Crystal & Space group & Theory & Long-wave birefringence by independent particles & Long-wave refractive index by independent particles \\
\hline
MgK2Te2 & Ibam, no. 72 & r²SCAN+rVV10 with independent particles and HSE06's gap, at long wavelengths & 0.038 & 2.08 \\
K3Cu3SeS2 & Cmcm & r²SCAN+rVV10 with independent particles and HSE06's gap, at long wavelengths & 0.428 & 2.31 \\
CuLuO3 & Ama2, no. 40 & r²SCAN+U with independent particles and r²SCAN+U's gap, at long wavelengths & 0.612 & 2.79 \\
KUS3 & Cmcm & r²SCAN with independent particles and HSE06's gap, at long wavelengths & 0.371 & 2.47 \\